DFT results

We ran PBEsol on HSE06 geometries on the Ti(Hf)–Si(Hf) center in orthorhombic hafnia (HfO2) [No. 29] (charge state -3, total spin 3/2, approximate point group C1) (remark: a state with opposed spins is lower; the ground state is unsure; the electron may be partly the host's own) and found that its spin population summed over all Hf atoms is 0.28 electrons, its spin population summed over all O atoms is 0.68 electrons, its spin population summed over all Si atoms is 0.56 electrons and its spin population summed over all Ti atoms is 1.48 electrons.